Crystal; Space group; Method; Result
LiPa3O8; C2, #5; HSE06; "calculated direct band gap 4.90 eV; crystal density 8.99 g/cc; formation energy ΔE_cp relative to the most competing phases 5 meV atom⁻¹"
AgInSeS; I2_12_12_1, #24; HSE06; "calculated direct band gap 1.22 eV; calculated energy gap including spin-orbit interaction 1.20 eV"
Zn2Sn2As3N; C2, #5; HSEsol; "calculated direct band gap 0.32 eV; crystal density 5.97 g/cc; formation energy ΔE_cp relative to the most competing phases 93 meV atom⁻¹"
LiSrGaN2; C2/m, #12; r2SCAN; calculated direct band gap 2.52 eV